First-principles data

compound & case & theory & remark & ¹⁷O NMR quadrupolar coupling parameter C_Q [MHz] & η (EFG) \\
\hline
InGaZnO4 quenched into the amorphous state at 270 K ps⁻¹ & O atom (bonded to 2 In, 1 Ga and 1 Zn; 3.56 Å from the defect) at interstitial H (charge -1; as H on metal; nearest metals Ga at 1.7 Å, Ga at 1.8 Å, Ga at 2.5 Å, In at 2.8 Å and Ga at 3.2 Å) & r2SCAN & such values missed their lab check; a learned potential made the glass; usually not the lowest form at this charge; includes a lasting rearrangement of the glass & -3.37 & 0.80 \\